HSE06 on r²SCAN geometries run on InGaZnO4 in the amorphous phase, O atom (neighbours Ga at 1.91 Å (which has 5 O), Zn at 1.91 Å (4 O), Ga at 1.92 Å (4 O); 3.11 Å from the defect) at an O vacancy (charge +1; the missing O was bonded to 1 In, 1 Ga and 2 Zn; nearest metals Zn at 1.6 Å, Ga at 1.9 Å, Zn at 2.3 Å, In at 3.0 Å and Ga at 3.2 Å) (remark: a learned potential made the glass; the structure isn't a minimum in HSE06; this form is never the stable one in HSE06) finished: s-projected atomic spin population (PAW sphere) = 0.008 electrons, p spin population ρp inside the atom's PAW sphere = 0.090 electrons